Calculated properties

compound	space group	method	vacuum work function [eV]
beta-MnNi (110)	-	r2SCAN meta-GGA	4.6
FeCoAl2 (101)	P4/mmm	r2SCAN meta-GGA	4.5
Li2Pt (11-20)	P6/mmm	r2SCAN meta-GGA	3.1
Mn5Ga2Al (100)	I4/mmm	r2SCAN meta-GGA	4.5